r²SCAN run on MnRuAs2 in Pmn21, (011) facet (remark: on the first side of (011), O next to Mn, H to As) finished: barrier to splitting adsorbed H2O in r2SCAN = 0.76 eV, barrier to splitting gaseous H2O in r2SCAN = 0.18 eV, transition-state energy for splitting H2O in r2SCAN = 0.178 eV
r2SCAN+rVV10 run on BaPdS2 in Cmcm finished: formation energy = -1.45 eV/atom
r2SCAN+rVV10 run on CsCl-type yttrium antimonide, (211) facet finished: work function = 3.70 eV
r²SCAN run on Y16SnRu15O48 in P-1 (remark: the magnetic order is undecided) finished: largest atomic moment = 0.60 μB, magnetisation = 0.18 T, size of the spin polarisation at Fermi level = 100 %, lead of parallel spins over the best other order = 2 meV per magnetic atom
r²SCAN run on CeCu4Ga in Cmmm finished: net magnetic moment = 0.00 μB/atom
r²SCAN run on Hf3Zr2N4 in C2/m finished: shear modulus = 125 GPa, Young's modulus = 317 GPa
r²SCAN run on Zr31ReGa16 in Fmm2 finished: density = 7.11 g/cm³, energy above competing phases = 24 meV/atom, cohesive energy = 5.29 eV/atom, states at Fermi level = 0.74 per eV per atom
r2SCAN+rVV10 run on Tl2Zn3F8 in C2/m finished: bulk modulus = 47 GPa
r2SCAN+rVV10 run on Tl3AgTe2 in P21/c finished: density = 8.84 g/cm³, energy above competing phases = -1 meV/atom, cohesive energy = 2.83 eV/atom
r²SCAN run on TbNb2Al4 in I4/mmm, (001) surface finished: work function = 3.64 eV
HSE run on AgSbBr4 in P2/c finished: calculated least direct gap = 3.04 eV
r²SCAN run on Mg2Ti7O15 in P21/m finished: calculated band gap = 0.00 eV
r2SCAN+rVV10 run on TlZnScS3 in Cmcm finished: volume = 22.1 Å³/atom
r²SCAN run on Nb3Pd in Cmmm, (001) surface finished: surface energy = 1.88 J/m2
G₀W₀@r2SCAN run on BeTe in F-43m, atoms: as cut finished: calculated band gap by G0W0 = 3.24 eV; vs experimental value: band gap 2.8 eV (indirect)
r²SCAN run on ZrCoP in Pnma finished: net magnetic moment = 0.00 μB/atom
the study of adsorption in BEEF-vdW (on RPBE's structures) run on half-Heusler TiPdSn in F-43m, (110) surface, slab: large finished: spread of the adsorption energy of CO over BEEF-vdW's ensemble = 0.17 eV
r2SCAN+rVV10 run on LaYbS3 in Cmcm finished: density = 5.74 g/cm³, energy above competing phases = 52 meV/atom, cohesive energy = 5.46 eV/atom, states at Fermi level = 0.13 per eV per atom; vs experimental value: LaYbS3 (β, NdYbS3 type): density 5.79 g/cm³ (single crystal, X-ray)
HSE run on Mg2HgSe3 in Cc finished: calculated least direct gap = 2.20 eV, calculated band gap with spin-orbit coupling = 2.09 eV
r2SCAN+rVV10, harmonic run on YTa3N6 in P21/m finished: lowest optical phonon at Γ (negative if imaginary) by r2SCAN = 29 cm⁻¹, highest phonon at Γ without the LO shift by r2SCAN = 814 cm⁻¹, lowest phonon among the waves that double the cell (negative if imaginary) by r2SCAN = 17 cm⁻¹, most imaginary phonon (negative, or 0 if there is none) by r2SCAN = 0 cm⁻¹, top of the phonon spectrum by r2SCAN = 816 cm⁻¹, mean phonon frequency by r2SCAN = 386 cm⁻¹
r2SCAN+rVV10 run on RbAs in P212121 finished: elongation of the equilibrium shape = 1.71, flatness of the equilibrium shape = 1, mean surface energy of the equilibrium shape = 0.32 J/m², formation energy of a 5 nm particle = -0.484 eV per atom
r²SCAN run on Rb3U4O12 in Im-3m finished: density = 7.38 g/cm³, energy above competing phases = 30 meV/atom, cohesive energy = 6.24 eV/atom, states at Fermi level = 0.94 per eV per atom
r²SCAN run on MnCuGa in P63/mmc finished: elongation of the equilibrium shape = 1, flatness of the equilibrium shape = 1.237, share of the equilibrium shape on its main form of face = 64 %, mean surface energy of the equilibrium shape = 1.39 J/m², formation energy of a 5 nm particle = -0.037 eV per atom, sphericity of the equilibrium shape = 0.93
G₀W₀@r2SCAN run on MgZn2Se3 in Cc finished: calculated band gap by G0W0 = 3.32 eV